[hybrid DFT (HSE06)] ScInZnSe3 (P21/m): calculated electronic band gap = 1.54 eV
[DFT (r2SCAN)] montroydite (mercury oxide), Hg-site Sn, 1 in 16: calculated width of the largest electronic gap close to E_F = 1.047 eV, calculated energy of the lowest unoccupied state relative to the highest occupied state = 1.047 eV [experiment: undoped HgO (Pnma): band gap 2.19 eV (photoconductivity)]
[vdW-DF2] CuBi₃O₆(110) surface (#10), 6.3 Å film (remark: doubtful: it includes the strain energy of another functional's geometry): specific surface energy = 0.71 J/m2
[DFT-PBEsol] Ba₅CaSi₁₂ (#160), middle pair: electronic DOS in a window of about ±0.4 eV centered on the Fermi energy = 0.528 states/eV per atom
[hybrid DFT (HSE06)] Ag₃BrI₂(010) surface (#44), 13.5 Å film: electron affinity = 4.01 eV
[HSEsol] Hf₆ZnSn₂, (10-10) thin film, about 13 Å thick (on the ordered crystal's own axes), with Pb for the outermost Sn: calculated electronic band gap = 0.00 eV
[hybrid DFT (HSE06)] SnZrCl₆ (#148), Sn-site Ag, 1 in 4: calculated width of the largest electronic gap close to E_F = 2.716 eV, calculated energy of the lowest unoccupied state relative to the highest occupied state = 0.000 eV
[DFT (r2SCAN)] CaMnRuGe₂ (#119), Ca-site Zr, 1 in 5: electronic DOS in a window of about ±0.4 eV centered on the Fermi energy = 0.442 states/eV per atom, spin polarization near E_F = -6.97 %, total spin moment m_s of the cell = 15.07 Bohr magnetons, largest on-site spin moment = 3.526 Bohr magnetons